DFT results

Q: What does SCAN+rVV10 give for Zr4Ir3RhPt4Zn4 (space group P-43m)?
A: The density of electronic states g(E) within roughly 0.4 eV on either side of the Fermi level is 0.500 states/eV per atom.

Q: What does r²SCAN give for Li2GaMnSe4 (space group P2/m) (no spin)?
A: The density of electronic states g(E) within roughly 0.4 eV on either side of the Fermi level is 0.833 states/eV per atom.